Task: estimate the r2SCAN meta-GGA result for HfCoP (hafnium cobalt phosphide) [F-43m].
Answer: formation energy per atom -0.94 eV atom⁻¹

In the lab, Al2Te3 (phase not stated) shows a formation enthalpy of -318.8 kJ/mol (298 K).
Task: estimate the r²SCAN+rVV10 result for Al2Te3 (aluminum telluride) [Cc].
Answer: formation energy per atom -0.52 eV atom⁻¹

Q: What does r2SCAN meta-GGA give for Mn2TeSe [R3m]?
A: The formation energy per atom is -0.74 eV atom⁻¹.

Task: estimate the r²SCAN+rVV10 result for Na2MgSiS4 [I-4].
Answer: formation energy per atom -1.28 eV atom⁻¹

Task: estimate the DFT (PBE) result for NaYCl4 (sodium yttrium chloride) [P2/c].
Answer: formation energy per atom -2.19 eV atom⁻¹

Q: What does r²SCAN+U give for Na7Fe6O13 (sodium iron oxide) [R-3]?
A: The formation energy per atom is -1.65 eV atom⁻¹.

Q: What does r²SCAN+rVV10 give for ordered ReSe1.5S0.5 [P-1]?
A: The formation energy per atom is -0.50 eV atom⁻¹.

Task: estimate the DFT (PBE) result for CaGa2As2 [R-3m].
Answer: formation energy per atom -0.64 eV atom⁻¹

When CrF2 (P21/c) is measured, the formation enthalpy is -778 kJ/mol (298 K).
Task: estimate the r²SCAN+U result for CrF2 (chromium fluoride) [C2/c].
Answer: formation energy per atom -2.63 eV atom⁻¹

Q: What does r²SCAN+rVV10 give for RbTlPb2F6 [Pmc21]?
A: The formation energy per atom is -2.50 eV atom⁻¹.

In experiments on HgO (red, Pnma), the formation enthalpy is -90.8 kJ/mol (298.15 K).
Task: estimate the r²SCAN+D4 result for HgO (mercury oxide) [Ibca].
Answer: formation energy per atom -0.36 eV atom⁻¹

Q: What does DFT (PBE) give for NaSmSe2 (sodium samarium selenide) [Fd-3m]?
A: The formation energy per atom is -1.70 eV atom⁻¹.

Task: estimate the r2SCAN meta-GGA result for LiLaAu2O5 (lithium lanthanum gold oxide) [P1].
Answer: formation energy per atom -1.53 eV atom⁻¹

Experimentally, HBO2 (III, orthorhombic, Pnma) has a formation enthalpy of -790.86 kJ/mol (298 K, alternative value).
Q: What does r²SCAN+rVV10 give for HBO2 [P4_1]?
A: The formation energy per atom is -1.98 eV atom⁻¹.

Q: What does r2SCAN meta-GGA give for Ca2ScIrO6 (calcium scandium iridium oxide) [C2/m]?
A: The formation energy per atom is -2.62 eV atom⁻¹.

Q: What does r2SCAN meta-GGA give for Ba2FeOsO6 (barium iron osmium oxide) [R-3m]?
A: The formation energy per atom is -2.19 eV atom⁻¹.

Q: What does DFT (PBE) give for CrFeB2 (chromium iron boride) [I4_1md]?
A: The formation energy per atom is -0.43 eV atom⁻¹.

Task: estimate the HSEsol result for Ba3CaAs3 (barium calcium arsenide) [R3c] (no spin).
Answer: formation energy per atom -1.18 eV atom⁻¹

Task: estimate the r²SCAN+U+rVV10 result for orthorhombic VPO4 [Cmcm].
Answer: formation energy per atom -2.56 eV atom⁻¹

In the lab, BaAl2O4 (P63) shows a formation enthalpy of -2326 kJ/mol.
Q: What does r2SCAN meta-GGA give for BaAl2O4 (barium aluminum oxide) [Ima2]?
A: The formation energy per atom is -3.32 eV atom⁻¹.

Q: What does r2SCAN meta-GGA give for LiAgMnTe2 (lithium silver manganese telluride) [P-42m]?
A: The formation energy per atom is -0.53 eV atom⁻¹.

Task: estimate the r2SCAN meta-GGA result for Tl2CdGeSe4 [I-42m].
Answer: formation energy per atom -0.54 eV atom⁻¹

Task: estimate the r²SCAN+rVV10 result for RbCuHgS2 [I-4m2].
Answer: formation energy per atom -0.56 eV atom⁻¹

Task: estimate the r2SCAN meta-GGA result for SbBO3 [R3c].
Answer: formation energy per atom -1.92 eV atom⁻¹